* a-SiCN:H (21 at.% H, Si46N32C26H28), reaction Si-C + NH3 → Si-NH2 + H-C of one molecule with one Si-C bond, representative scissile bond of 1.9 Å, attacked Si center bearing 2 N and 2 C, departing C bearing 2 H and 2 Si, angled 107°, 110° and 112° from that bond: r2SCAN+rVV10 (remark: not checked against measurements; the glass is a bond-switching model; other bonds change too; this glass's gap and easiest reactions may be those of defects) initial-state energy (molecule next to the bond) referenced to the free gas and the bare glass 1.75 eV
* amorphous HfAl2O5 network, reaction Al-O + H2O → Al-OH + H-O of one molecule with one Al-O bond, scission of one typical 1.77 Å bond, first shell of attacked Al: 4 O, of departing O: 2 Al + 1 Hf, O-centered angles involving this bond 113° and 142°: rev-vdW-DF2 on r2SCAN+rVV10 geometries (remark: not checked against measurements; a learned potential made the glass; other bonds change too; the search is unsure in glasses with a metal) initial-state energy (molecule next to the bond) referenced to the free gas and the bare glass 0.44 eV
* amorphous Hf2Si2O5N2 network, reaction Si-O + H2O → Si-OH + H-O of one molecule with one Si-O bond, representative site, bond length 1.7 Å, first shell of attacked Si: 3 O + 1 N, first shell of leaving O: 2 Si + 1 Hf at 121° and 127° to the bond: PBE0-D3(BJ) on r2SCAN+rVV10 geometries (remark: not checked against measurements; a learned potential made the glass; other bonds change too; the search is unsure in glasses with a metal) initial-state energy (molecule next to the bond) referenced to the free gas and the bare glass 0.12 eV
* P2O5-SiO2 glass with an atomic ratio Si:P of 8:1 (model composition Si32P4O74), reaction P-O + HCl → P-Cl + H-O of one molecule with one P-O bond, one typical scissile bond of 1.56 Å, first coordination shell of the attacked P: 4 O, of the leaving O: 1 P and 1 Si subtending 144°: r2SCAN+rVV10 (remark: not checked against measurements; the glass is a bond-switching model) initial-state energy (molecule next to the bond) referenced to the free gas and the bare glass -0.48 eV
* non-crystalline SiBCN with 8 atom % H (represented by Si28B24N54C8H10), reaction B-C + NH3 → B-NH2 + H-C of one molecule with one B-C bond, scissile bond 1.72 Å, one site picked for a low-lying TS, B reaction center bound to 1 N and 2 C, departing C bound to 4 B at 87°, 109° and 119° from the scissile bond: PBE0-D3(BJ) on r2SCAN+rVV10 geometries (remark: not checked against measurements; the glass is a bond-switching model; this glass's gap and easiest reactions may be those of defects) initial-state energy (molecule next to the bond) referenced to the free gas and the bare glass -1.49 eV
* a-SiCN:H (39 at.% H, Si36N22C28H54), reaction Si-H + NH3 → Si-NH2 + H2 of one molecule with one Si-H bond, local environment of one 1.5 Å bond selected for an energetically low transition state: target Si linked to 2 H, 1 N and 1 C, outgoing H to 1 Si: rev-vdW-DF2 on r2SCAN+rVV10 geometries (remark: not checked against measurements; the glass is a bond-switching model) initial-state energy (molecule next to the bond) referenced to the free gas and the bare glass -0.38 eV
* densified amorphous SiO2 network, reaction Si-O + H2O → Si-OH + H-O of one molecule with one Si-O bond, attack at the Si of one SiO4 unit, 1.61 Å bond taken as typical, leaving O shared by 2 Si with a bridging angle of 143°: r2SCAN on r2SCAN+rVV10 geometries (remark: not checked against measurements; the glass is a bond-switching model; other bonds change too) initial-state energy (molecule next to the bond) referenced to the free gas and the bare glass 0.58 eV
* hydrogen-containing amorphous carbon (36 at.% H, cell formula C96H54), reaction C=C + HF → C(F)-CH of one molecule with one C=C bond, at one 1.35 Å bond picked for a low transition state, with the attacked C bonded to 3 C, and the double bond's other C to 3 C at angles of 109° and 115° to the bond: PBE0-D3(BJ) on r2SCAN+rVV10 geometries (remark: not checked against measurements; the glass is a bond-switching model) initial-state energy (molecule next to the bond) referenced to the free gas and the bare glass -0.34 eV
* porous organosilicate glass (SiCOH) with two methyl groups to three Si (modelled as Si27C18O45H54), reaction Si-O + HBr → Si-Br + H-O of one molecule with one Si-O bond, at one 1.64 Å bond picked for a low transition state, with the attacked Si bonded to 3 O and 1 C, and the leaving O to 2 Si at an angle of 133° to the bond: r2SCAN+rVV10 (remark: not checked against measurements; the glass is a bond-switching model) initial-state energy (molecule next to the bond) referenced to the free gas and the bare glass -0.41 eV
* low-k organosilicate glass (SiCOH) with a 1:1 CH3:Si ratio (Si22C22O33H66 supercell), reaction Si-O + H2 → Si-H + H-O of one molecule with one Si-O bond, single site chosen for a low-energy transition state: bond length 1.64 Å, Si under attack with 2 O and 2 C neighbors, departing O with 2 Si neighbors and a bond angle of 137°: r2SCAN+rVV10 (remark: not checked against measurements; the glass is a bond-switching model) initial-state energy (molecule next to the bond) referenced to the free gas and the bare glass 0.00 eV
* low-k organosilicate glass (SiCOH) with a 1:3 CH3:Si ratio (Si30C10O55H30 supercell), reaction Si-O + HF → Si-F + H-O of one molecule with one Si-O bond, attack at the Si of one SiO4 unit, 1.61 Å bond taken as typical, leaving O shared by 2 Si with a bridging angle of 132°: PBE0-D3(BJ) on r2SCAN+rVV10 geometries (remark: not checked against measurements; the glass is a bond-switching model) initial-state energy (molecule next to the bond) referenced to the free gas and the bare glass -0.37 eV
* amorphous Al3O3N network, reaction Al-N + H2O → Al-OH + H-N of one molecule with one Al-N bond, reaction at Al having 2 Al–O and 2 Al–N bonds, cleaving a representative 1.78 Å bond to N that is 4-fold coordinated by Al at 94°, 110° and 116° to the cleaved bond: r2SCAN+rVV10 (remark: not checked against measurements; a learned potential made the glass; other bonds change too; the search is unsure in glasses with a metal) initial-state energy (molecule next to the bond) referenced to the free gas and the bare glass 0.34 eV
* non-crystalline SiOCN with 11 atom % H (represented by Si40O40N18C10H14), reaction Si-C + H2O → Si-OH + H-C of one molecule with one Si-C bond, at one 1.98 Å bond picked for a low transition state and for a low product, with the attacked Si bonded to 2 O, 1 N and 1 C, and the leaving C to 2 H and 2 Si at angles of 97°, 109° and 140° to the bond: rev-vdW-DF2 on r2SCAN+rVV10 geometries (remark: not checked against measurements; the glass is a bond-switching model) initial-state energy (molecule next to the bond) referenced to the free gas and the bare glass -0.58 eV
* amorphous Si2N2O network, reaction Si-N + NH3 → Si-NH2 + H-N of one molecule with one Si-N bond, for one 1.79 Å Si–N bond chosen for its low-energy transition state, attacked Si coordinated by 4 N, leaving N by 3 Si, Si–N–Si angles 93° and 156° to that bond: r2SCAN+rVV10 (remark: not checked against measurements; a learned potential made the glass) initial-state energy (molecule next to the bond) referenced to the free gas and the bare glass -0.41 eV
* amorphous ZrO2 network, reaction Zr-O + H2O → Zr-OH + H-O of one molecule with one Zr-O bond, attack on Zr bonded to 7 O, cleaving one typical 2.02 Å bond to O that links 3 Zr, at 107° and 145° to that bond: r2SCAN on r2SCAN+rVV10 geometries (remark: not checked against measurements; a learned potential made the glass; other bonds change too; the search is unsure in glasses with a metal) initial-state energy (molecule next to the bond) referenced to the free gas and the bare glass 0.78 eV
* amorphous CaMgSi2O6 network, reaction Si-O + H2O → Si-OH + H-O of one molecule with one Si-O bond, scission of one typical 1.62 Å bond, first shell of attacked Si: 4 O, of departing O: 1 Si + 2 Ca, O-centered angles involving this bond 94° and 108°: r2SCAN on r2SCAN+rVV10 geometries (remark: not checked against measurements; a learned potential made the glass; other bonds change too; the search is unsure in glasses with a metal) initial-state energy (molecule next to the bond) referenced to the free gas and the bare glass 0.14 eV
* amorphous hydrogenated silicon carbide (a-SiC:H) containing 42 at.% hydrogen (Si40C44H60 model), reaction Si-C + H2O → Si-OH + H-C of one molecule with one Si-C bond, scissile bond 1.92 Å, one site picked for a low-lying TS, Si reaction center bound to 1 H and 3 C, departing C bound to 4 Si at 82°, 110° and 130° from the scissile bond: PBE0-D3(BJ) on r2SCAN+rVV10 geometries (remark: not checked against measurements; the glass is a bond-switching model) initial-state energy (molecule next to the bond) referenced to the free gas and the bare glass 0.03 eV
* amorphous SrTiO3 network, reaction Ti-O + H2O → Ti-OH + H-O of one molecule with one Ti-O bond, at one 1.76 Å bond between the attacked Ti (bonded to 5 O) and the leaving O (bonded to 1 Ti and 2 Sr, at 96° and 141° to the bond), selected for its low transition state: rev-vdW-DF2 on r2SCAN+rVV10 geometries (remark: not checked against measurements; a learned potential made the glass; other bonds change too; the search is unsure in glasses with a metal) initial-state energy (molecule next to the bond) referenced to the free gas and the bare glass -0.43 eV
* non-crystalline SiO2 with 1 mol of OH per 6 mol of Si (simulation cell Si36O75H6), reaction Si-O + H2O → Si-OH + H-O of one molecule with one Si-O bond, single site chosen for a low-energy product: bond length 1.62 Å, Si under attack with 4 O neighbors, departing O with 2 Si neighbors and a bond angle of 152°: r2SCAN+rVV10 (remark: not checked against measurements; the glass is a bond-switching model) initial-state energy (molecule next to the bond) referenced to the free gas and the bare glass -0.80 eV
* amorphous MgAl2O4 network, reaction Mg-O + H2O → Mg-OH + H-O of one molecule with one Mg-O bond, for cleavage of one typical Mg–O bond of length 2.08 Å, Mg center bound to 5 O, departing O bound to 1 Al and 3 Mg, angles at O of 89°, 109° and 128° to the bond: r2SCAN on r2SCAN+rVV10 geometries (remark: not checked against measurements; a learned potential made the glass; other bonds change too; the search is unsure in glasses with a metal) initial-state energy (molecule next to the bond) referenced to the free gas and the bare glass 0.61 eV
* Si52N56H16 model of Si-rich a-SiN:H with 13% hydrogen content, reaction Si-H + HF → Si-F + H2 of one molecule with one Si-H bond, scissile bond 1.49 Å, one site picked for low product energy, Si reaction center bound to 1 H and 3 N, departing H bound to 1 Si: rev-vdW-DF2 on r2SCAN+rVV10 geometries (remark: not checked against measurements; the glass is a bond-switching model) initial-state energy (molecule next to the bond) referenced to the free gas and the bare glass -0.11 eV
* amorphous Zn2SiO4, reaction Si-O + HF → Si-F + H-O of one molecule with one Si-O bond, at one 1.63 Å bond picked as typical, with the attacked Si bonded to 4 O, and the leaving O to 1 Si and 2 Zn at angles of 122° and 129° to the bond: rev-vdW-DF2 on r2SCAN+rVV10 geometries (remark: not checked against measurements; a learned potential made the glass; other bonds change too; the search is unsure in glasses with a metal; the molecule is no longer intact at the start) initial-state energy (molecule next to the bond) referenced to the free gas and the bare glass 1.42 eV
* amorphous Al2SiO5, reaction Si-O + H2O → Si-OH + H-O of one molecule with one Si-O bond, at one 1.61 Å bond picked for a low transition state, with the attacked Si bonded to 4 O, and the leaving O to 1 Si and 1 Al at an angle of 122° to the bond: r2SCAN on r2SCAN+rVV10 geometries (remark: not checked against measurements; a learned potential made the glass; other bonds change too; the search is unsure in glasses with a metal) initial-state energy (molecule next to the bond) referenced to the free gas and the bare glass -0.52 eV
* OSG network (SiCOH) of composition Si32C16O48H32 whose bridging units are 25% CH2, reaction Si-O + HBr → Si-Br + H-O of one molecule with one Si-O bond, single site chosen for a low-energy transition state: bond length 1.64 Å, Si under attack with 3 O and 1 C neighbors, departing O with 2 Si neighbors and a bond angle of 135°: r2SCAN on r2SCAN+rVV10 geometries (remark: not checked against measurements; the glass is a bond-switching model) initial-state energy (molecule next to the bond) referenced to the free gas and the bare glass 0.17 eV
* amorphous Ta2O5, reaction Ta-O + H2O → Ta-OH + H-O of one molecule with one Ta-O bond, at one 1.92 Å bond picked for a low product, with the attacked Ta bonded to 6 O, and the leaving O to 2 Ta at an angle of 143° to the bond: PBE0-D3(BJ) on r2SCAN+rVV10 geometries (remark: not checked against measurements; a learned potential made the glass; other bonds change too; the search is unsure in glasses with a metal) initial-state energy (molecule next to the bond) referenced to the free gas and the bare glass -0.79 eV
* amorphous Si4O5N2 network, reaction Si-N + H2O → Si-OH + H-N of one molecule with one Si-N bond, single representative site, d(Si–N) = 1.73 Å, attacked Si coordination: 2 O + 2 N, leaving N coordination: 3 Si, ∠Si–N–Si = 131° and 131° to the breaking bond: rev-vdW-DF2 on r2SCAN+rVV10 geometries (remark: not checked against measurements; a learned potential made the glass) initial-state energy (molecule next to the bond) referenced to the free gas and the bare glass -0.56 eV
* fluorinated silica glass (SiOF) at 7 at.% F (simulated as Si36F8O68), reaction Si-F + H2 → Si-H + HF of one molecule with one Si-F bond, at one 1.59 Å bond selected for a low transition-state energy, attacked Si coordinated by F (1.59 Å) and three O (1.60, 1.60 and 1.62 Å), leaving F by 1 Si: PBE0-D3(BJ) on r2SCAN+rVV10 geometries (remark: not checked against measurements; the glass is a bond-switching model) initial-state energy (molecule next to the bond) referenced to the free gas and the bare glass -0.14 eV
* H12Si108 model of a-Si:H with 10% H, reaction Si-H + H2O → Si-OH + H2 of one molecule with one Si-H bond, at one 1.49 Å bond picked as typical, with the attacked Si bonded to H at 1.49, H at 1.49, Si at 2.34 and Si at 2.36 Å, and the leaving H to 1 Si: rev-vdW-DF2 on r2SCAN+rVV10 geometries (remark: not checked against measurements; a learned potential made the glass; some cells of the glass have a lower form) initial-state energy (molecule next to the bond) referenced to the free gas and the bare glass 0.52 eV
* hydrogenated amorphous silicon nitride (a-SiN:H, 20 at.% H, Si44N62H26 supercell), reaction Si-H + H2O → Si-OH + H2 of one molecule with one Si-H bond, at one typical bond of length 1.48 Å, where the Si under attack is bound to H at 1.48 Å and three N at 1.74, 1.75 and 1.78 Å, and the departing H to 1 Si: PBE0-D3(BJ) on r2SCAN+rVV10 geometries (remark: not checked against measurements; the glass is a bond-switching model) initial-state energy (molecule next to the bond) referenced to the free gas and the bare glass -0.66 eV
* amorphous Y2Si2O7 network, reaction Si-O + H2O → Si-OH + H-O of one molecule with one Si-O bond, one site selected for a low-lying product, d(Si–O) = 1.7 Å, attacked Si with 4 O neighbors, leaving O with 2 Si and 1 Y, ∠ at O = 128° and 139° from this bond: PBE0-D3(BJ) on r2SCAN+rVV10 geometries (remark: not checked against measurements; a learned potential made the glass; other bonds change too; the search is unsure in glasses with a metal) initial-state energy (molecule next to the bond) referenced to the free gas and the bare glass -0.24 eV
* amorphous La2Si2O7 network, reaction La-O + H2O → La-OH + H-O of one molecule with one La-O bond, for one 2.75 Å bond chosen for a low-energy transition state, attacked La bonded to 8 O, leaving O bonded to 1 Si and 2 La at 92° and 98° to that bond: PBE0-D3(BJ) on r2SCAN+rVV10 geometries (remark: not checked against measurements; a learned potential made the glass; other bonds change too; the search is unsure in glasses with a metal) initial-state energy (molecule next to the bond) referenced to the free gas and the bare glass -0.78 eV
* amorphous SiO_x (x = 1.5) in a supercell of composition Si44O66, reaction Si-O + HF → Si-F + H-O of one molecule with one Si-O bond, single 1.65 Å Si-O bond singled out for a low TS, attacked Si center bearing 3 O and 1 Si, outgoing O attached to 2 Si with its other bond 136° from the one that breaks: r2SCAN+rVV10 (remark: not checked against measurements; the glass is a bond-switching model) initial-state energy (molecule next to the bond) referenced to the free gas and the bare glass -0.43 eV